{"compound": "NiZrSi", "space_group": "Imm2, #44", "method": "HSE06", "mean density of states in a window of roughly ±0.2 eV centred on EF [states/eV per atom]": 0.491}
{"compound": "PtIrBa₆ (112̄0)", "space_group": "R3̄, #148", "system": "7.6 Å film", "method": "PBEsol", "mean density of states in a window of roughly ±0.2 eV centred on EF [states/eV per atom]": 0.989}
{"compound": "Ag₃Au₂Y₃ (101̄0)", "space_group": "P6̄2m, #189", "system": "12.8 Å film", "method": "PBEsol", "mean density of states in a window of roughly ±0.2 eV centred on EF [states/eV per atom]": 0.800}
{"compound": "AlPdSr₂", "space_group": "R3m, #160", "method": "SG4", "mean density of states in a window of roughly ±0.2 eV centred on EF [states/eV per atom]": 0.827, "avg. Fermi velocity vF [10⁵ m/s]": 4.036}
{"compound": "Co₅V₄ (110)", "space_group": "I4/mmm, #139", "system": "10.7 Å film", "method": "r²SCAN", "mean density of states in a window of roughly ±0.2 eV centred on EF [states/eV per atom]": 1.147}
{"compound": "InZn₂Ba₄", "space_group": "R3̄m, #166", "method": "PBEsol+D3(BJ)", "mean density of states in a window of roughly ±0.2 eV centred on EF [states/eV per atom]": 0.936}
{"compound": "Co₄Fe₂CGe₂", "system": "(101) thin film, about 12 Å thick ({111} on the underlying cubic axes), with Ir for the outermost Co", "method": "PBEsol", "mean density of states in a window of roughly ±0.2 eV centred on EF [states/eV per atom]": 0.881, "spin polarization around the Fermi energy [%]": -12.96, "maximum local spin moment [Bohr magnetons]": 2.119}
{"compound": "YLa₄Se₅ (001)", "space_group": "I4/m, #87", "system": "11.9 Å film", "method": "PBEsol", "remark": "doubtful", "mean density of states in a window of roughly ±0.2 eV centred on EF [states/eV per atom]": 0.607}